compound; symmetry; method; remark; result
cubic Ba₂InPaO₆; Fm3̄m, cubic; HSE06; -; "theoretical least direct gap 5.23 eV; theoretical band gap with spin-orbit coupling 4.89 eV; theoretical least direct gap with spin-orbit coupling 4.89 eV"
orthorhombic ZrCrAl; Amm2, orthorhombic; r2SCAN; -; "magnetisation 0.22 T; spin polarisation at Fermi level -6 %"
orthorhombic Au₅Ge; Cmmm, orthorhombic; r2SCAN; elastically unstable; "elastic constant (C44) -5.7 GPa; elastic constant (C55) 1.6 GPa; elastic constant (C66) 10.6 GPa"
tetragonal BaMnZnP; P4/nmm, tetragonal; r²SCAN+rVV10; -; "absorption of a small sphere in water (400 to 700 nm) 22 μm²/μm³; absorption of a small sphere in water (700 to 1350 nm) 9.2 μm²/μm³"